Calculated properties

[optB88-vdW//rev-vdW-DF2] Mo(111) surface reaction step Al(CH3)3(s) + MoO2Cl2(s) → Al(CH3)3Cl(s) + MoO2Cl(s), with (s) denoting an adsorbed surface species (remark: this method puts whole depositions too far uphill): surface reaction energy ΔE, each adsorbate in its own cell = 0.80 eV
[r2SCAN+rVV10] antipolar orthorhombic (Pbca) ZrO2 with Y on 12.5% of the cation sites and compensating vacancies on 3.12% of the O sites, with the dopants filling adjacent cation planes in turn, normal to the polar phase's a axis, stress-free, Zr28Y4O62 cell (remark: not checked against measurements; the polar phase is strongly distorted): total energy difference with respect to the polar Pca2_1 polymorph = -4.4 meV per formula unit
[DFT (LDA)] AlN:Si with compensating cation vacancies, layered hexagonal with the layers fixed flat, cation-site fractions 6.25% Si and 2.08% vacant, stress-free, one quasi-random Al44Si3N48 cell (remark: not checked against measurements): ΔE relative to wurtzite = 178.5 meV per formula unit
[ωB97M-V/C-PCM//B3LYP-D4] the aqueous cleavage of the Si-N bond of SiF3-NH2 (a cluster model of silicon nitride) by HF with H3O⁺, 3 further explicit waters, etchant at 1 mol/L, its parts already together, associative path (remark: this method missed its lab check): ΔG(separated reactants → product complex) at 25 °C = -107.9 kJ mol⁻¹
[HSE06 on r2SCAN geometries] amorphous In-Ga-Zn oxide (In:Ga:Zn = 2:1:1), Ga atom (bonded to 4 O; 2.84 Å from the defect) at an O vacancy (charge 0; the missing O was bonded to 2 In and 1 Ga; nearest metals In at 1.6 Å, In at 1.8 Å, In at 2.7 Å, Ga at 2.8 Å and Ga at 3.4 Å) (remark: such values missed their lab check; a learned potential made the glass): ⁷¹Ga quadrupolar coupling constant C_Q = 32.2 MHz
[DFT (LDA)] α-In2Se3/α-In2Se3 bilayer (top layer fourfold side up, bottom layer fourfold side down) undergoing interlayer translation from AbBcA BaCcB to AbBcA CbAaC, at -2% biaxial strain, sites lettered from the bottom, anions in capitals (remark: not checked against measurements; a layer's own planes slip at some shifts, so it may keep its form only by symmetry): shear-type domain boundary energy (Frenkel-Kontorova) = 0.718 eV/nm, tensile domain-wall energy per unit length in the FK model = 1.332 eV/nm, FK-model width of a tensile domain boundary = 6.28 nm
[optB88-vdW//rev-vdW-DF2] CCHCH2CCCH2CHC* + O* -> CCHCH2CCCHCHC* + OH* on Rh (211) (remark: not checked against measurements): surface reaction energy ΔE, each adsorbate in its own cell = -0.61 eV
[r2SCAN+rVV10] bare (010) surface of NiSi (space group Pnma, b < a and b < c), O atom (in CO; bonded to C) of reacted Ni(CO)4 (split into C3NiO3 (on Ni and Si) and CO (on Ni)), coverage 0.89 per nm² (remark: the thin slab distorts; the surface is metastable, as it has a lower form; other products may be lower): r(O-C) = 1.14 angstrom, vertical distance above the highest heavy atom of the adsorbate-free surface = 3.2 angstrom
[PBEsol on HSE06 geometries] monoclinic hafnium dioxide in P21/c, Ru at an interstitial site, charge +1, spin 1/2, about Ci symmetry, nucleus: Hf with 7 O at 2.03 to 2.28 Å, 3.3 Å from the atom with the most spin, mean of 2 alike: local spin population from Voronoi analysis = 0.001 electrons
[PW6B95-D3(BJ)//ωB97X-D3(BJ)] the gas-phase abstraction Ir(EtCp)(chd) + H → Ir(cyclo[CH2CHCHCHCHCH])(EtCp) + H2, chd: 1,3-cyclohexadiene (remark: the same calculation in ωB97M-V missed its lab check on transition metals' reaction enthalpies): H(products) − H(reactants) at 298 K = -64.2 kJ mol⁻¹
[DD-PBE0] single O2 molecule in an interstitial position in low-density (5.24 g/cm³) amorphous InGaZnO4, at a site beside a void where it rests at charge 0 as a triplet O2 molecule, with O bonded to no metal, and O bonded to Zn at 2.40 Å (remark: a learned potential made the glass; not checked against measurements, and a related check on crystals missed; one site in one model): (2−/0) defect level below the bottom of the conduction band = 0.87 eV, (−/0) defect level below the bottom of the conduction band = 1.09 eV, (2−/−) defect level below the bottom of the conduction band = 0.65 eV
[transition-state theory on rev-vdW-DF2//r2SCAN+rVV10] Ru (0001), bare, dicarbonyl(cyclopentadienyl)(ethyl)ruthenium adsorbed on a full inhibitor layer of butanethiol (bound by BuSH → C4H9S* + ½ H2; 5.7 per nm²), less one molecule per cell,, 1.57 nm² cell, gas at 10 Pa (remark: not checked against measurements; with estimated vibrations): log10(equilibrium coverage) of the molecularly adsorbed species at 250 °C, as a fraction of sites and with reactions neglected = -9.7
[r2SCAN-D4//ωB97X-D3(BJ)] the gas-phase dissociative ionization e⁻ + SiHBr → SiH + Br⁺ + 2 e⁻ (remark: not checked against measurements): thermochemical threshold Eth(0 K) = 15.59 eV
[DFT (r2SCAN)] Al on Hf's site in a stack of amorphous HfO2 and amorphous SiO2 between TiN(001) electrodes with 1.7 more O per nm², 11.1 Å from the electrode's outer plane at interface 1 (with the amorphous HfO2) and 1.1 Å from the boundary between the oxides, in the amorphous HfO2, at a site bonded to 6 O, 8.6×10¹³ per cm² (remark: one site in one model; includes a wider rearrangement of the stack; a lone defect's would differ; not checked against measurements): formation energy at the electrode's Fermi level, against fcc Al and hcp Hf = 0.44 eV
[optB88-vdW//rev-vdW-DF2] SiH2I2* ⟶ SiH2I* + I* at the Ni-terminated (100) facet of δ-phase Ni2Si (lattice constants b < a < c) (remark: not checked against measurements; an adsorbate has partly split; a pose with a barely broken bond is lower): surface reaction energy ΔE, each adsorbate in its own cell = -0.88 eV
[DFT (r2SCAN)] indium gallium oxide (amorphous, 1 In per 1 Ga), O atom (bonded to 1 In and 2 Ga; to 2 In and 2 Ga without the defect; 2.76 Å from the defect) at an O vacancy holding one H (charge -1; as H on metal; the missing O was bonded to 2 In and 1 Ga; nearest metals Ga at 1.7 Å, In at 2.3 Å, In at 2.4 Å, Ga at 3.1 Å and In at 3.2 Å) (remark: such values missed their lab check; a learned potential made the glass; metals trap two of the electrons, and in HSE06 such forms are almost never as stable as charge +1): ¹⁷O C_Q = 5.08 MHz, ηQ = 0.20
[optB88-vdW//r2SCAN+rVV10] amorphous SiO2 with 4.1 OH per 100 Å² of surface, MoOCl4 adsorbed on a full inhibitor layer of trimethoxy(propyl)silane (bound by Si(nPr)(OMe)3 + H* → SiC5H13O2* + CH4O; 2.8 per nm²), less one molecule per cell,, 1.45 nm² cell (remark: not checked against measurements; one patch of a glass that a learned potential made; the slab has a lower form): energy change on adsorption of the intact molecule (negative if bound) = -1.23 eV
[ωB97M-V/C-PCM//B3LYP-D4] aqueous oxidation of the Si-Si bond of Si(BH3⁻)(SiH3)(OH)-SiH3 (a cluster model of silicon with boron) by HO2⁻, 3 further explicit waters, etchant at 1 mol/L, multistep oxidation (remark: this method missed its lab check; the change with temperature is unreliable; continuum solvation is poor at so high a charge): log10(k_Eyring/s⁻¹) per bond at 80 °C with 1 mol/L etchant = 3.1
[r2SCAN+rVV10] BPSG with an atomic ratio B:P:Si = 3:2:14 (modeled as Si28B6P4O75), reaction Si-O + HF → Si-F + H-O of one molecule with one Si-O bond, at one 1.6 Å bond picked for a low transition state, with the attacked Si bonded to 4 O, and the leaving O to 2 Si at an angle of 138° to the bond, with the molecule beside it, before it reacts (remark: the glass is a bond-switching model): Bader effective charge of the Si being attacked = 3.26 e, Bader charge q(O) of the leaving atom = -1.63 e, atoms-in-molecules (AIM) net charge of the molecule's fluorine = -0.80 e, atoms-in-molecules (AIM) net charge of the transferred hydrogen = 0.75 e
[harmonic transition-state theory on RPBE//rev-vdW-DF2] elementary step Al(acac)(N(CH3)2)2* → Al(acac)(N(CH3)2)* + N(CH3)2* over RhAl(110) with mixed Al/Rh termination, acac: acetylacetonate (remark: the reactant is unbound in this method, so this means little): 200 °C forward rate constant, log10(k/s⁻¹) = 13.0, 300 °C forward rate constant, log10(k/s⁻¹) = 13.1, 400 °C forward rate constant, log10(k/s⁻¹) = 13.1
[DFT (PBEsol)] polar orthorhombic (Pca21) HfO2 with Nb on 12.5% of the cation sites and N on 6.25% of the anion sites, stress-free, one quasi-random Hf28Nb4O60N4 cell, uniform polarization reversal with the polar and spacer layers swapping roles (remark: the same calculation in r2SCAN+rVV10 missed its lab check; real films switch at far lower fields): intrinsic Ec from the steepest slope of the path (forward) = 15.3 MV/cm, intrinsic coercive field from the maximum slope of the switching path, backward = 10.7 MV/cm
[PBEsol on rescaled RPBE geometries] cobalt in Fm-3m, one nitrogen atom captured by a single vacancy, ferromagnetic, N next to 5 Co, including the vacancy's formation, N taken from NH3 with release of H2 (remark: not checked against measurements): solution energy E_sol excluding zero-point energy = 2.53 eV, dissolution energy with RPBE zero-point correction = 2.12 eV
[LAK on r2SCAN geometries] amorphous multicomponent oxide with In, Ga and Zn cations in a mole ratio of 1:3:6, O atom (bonded to 4 Zn; 2.87 Å from the defect) at an O vacancy holding one H (charge -1; as H on metal; the missing O was bonded to 1 In, 2 Ga and 1 Zn; nearest metals Ga at 1.7 Å, Ga at 1.7 Å, Zn at 1.9 Å, In at 2.6 Å and Ga at 3.2 Å) (remark: such values missed their lab check; a learned potential made the glass; metals trap two of the electrons, and in HSE06 such forms are almost never as stable as charge +1): ¹⁷O C_Q = -1.13 MHz
[r2SCAN+rVV10] bare cubic TaN(100), distorted, surface Ta atom (bonded to 5 N, and to O of the adsorbate; 0.6 Å below the adsorbate-free surface's top heavy atom) beside reacted acetic acid (split into C2H3O (on Ta) and OH (on Ta)), coverage 0.65 per nm² (remark: the thin slab distorts; the surface is metastable, as it has a lower form; other products may be lower): min. Ta-N bond distance = 2.15 angstrom, longest Ta–N bond length = 2.32 angstrom, substrate–adsorbate bond distance d(Ta–O) = 2.13 angstrom
[rev-vdW-DF2] Hacac adsorbed on Sc/Si-terminated ScSi(010) (axes c < a < b), Hacac: acetylacetone (enol) (remark: the program warned about an electronic state): adsorption zero-point energy difference, adsorbed minus free state = -0.03 eV, Bader charge on the adsorbate (net) = -1.39 e, adsorption-induced work function change at a coverage of one adsorbate per 1.16 nm² = 0.16 eV, highest harmonic wavenumber of the adsorbate = 3114 cm-1
[harmonic transition-state theory on r2SCAN+rVV10//rev-vdW-DF2] reaction Ti(CH3CH(CH2)CH3)(CH3)Cl2* + H* → Ti(CH3)Cl2* + CH3CH(CH3)CH3* on Al-terminated γ-TiAl(110) (remark: the same calculation in rev-vdW-DF2 missed its lab check on barriers; the energy of spin polarization is rev-vdW-DF2's; a much lower path may exist; the slab's lower magnetic state isn't used): log10 kb (s⁻¹ per site, unit coverages) at 300 °C = 1.1
[RPBE//r2SCAN+rVV10] GaN(0001), with three F for every four top Ga atoms, etch step *GaF2 + *N + HF(g) + H2O(g) → *GaF2-F + *N-H + H2O(g) (HF splitting its H-F bond over GaF2 and N, with H2O as the proton's relay), 1.05 nm² cell (remark: not checked against measurements; the polar slab has an unscreened field): coadsorption energy of the two molecules before reaction (negative = bound) = -1.88 eV
[harmonic transition-state theory on optB88-vdW//rev-vdW-DF2] the reaction CH2N* → HCN* + H* on Al-terminated Al3Ta(110) (remark: the same calculation in rev-vdW-DF2 missed its lab check on barriers): 200 °C forward rate constant, log10(k/s⁻¹) = -1.8, 300 °C forward rate constant, log10(k/s⁻¹) = 0.9, 400 °C forward rate constant, log10(k/s⁻¹) = 2.8
[DD-r2SCAN] 4H-silicon carbide in P63mc, carbon–silicon divacancy, on the hexagonal site of Si and the quasi-cubic site of C, net spin 2 μB at charge 0 and 1 μB at charge -1, in a metastable form at charge -1 (remark: the spin is unsure): (−/0) defect level above the top of the valence band = 2.16 eV, (−/0) defect level below the bottom of the conduction band = 1.34 eV
[rev-vdW-DF2] Sn-doped Ta(110) (one substitutional Sn in the topmost layer) (remark: this method missed its lab check on pure metals): substitutional energy of Sn at the Ta site (reference states: crystalline α-Sn and Ta) = -1.44 eV, solute segregation energy (zero at the corresponding site 4.6 Å deep, negative where this site is more stable) = -1.27 eV
[r2SCAN+rVV10] dangling bond on twofold Hf-coordinated O with H added near the interface between amorphous HfO2 and a WSe2 monolayer, 1.0 Å into the amorphous HfO2 from interface 2 (remark: one site in one model; a lower structure may be missing; not checked against measurements): binding energy (positive if bound) relative to a free H atom (Fermi level at the VBM of monolayer WSe2) = 3.74 eV, binding energy (positive if bound) relative to a free H atom (Fermi level at mid-gap of monolayer WSe2) = 3.04 eV, binding energy (positive if bound) relative to a free H atom (Fermi level at the CBM of monolayer WSe2) = 2.33 eV
[DFT (r2SCAN)] cubic yttrium(III) oxide in Ia-3, Al substitutional on Y adjacent to a vacant Y site, charge -3, C1 symmetry, local vibrational mode: the highest of 2 found about its light atoms, mainly a stretch of O-Al: normalized kinetic energy distribution (KED) weight in the mode for a neighboring O atom 1.77 Å away from the defect's Al = 0.67, KE(defect Al)/KE(mode) = 0.24, angle of the mode eigenvector to a ⟨111⟩ axis at the defect's aluminum atom = 21 deg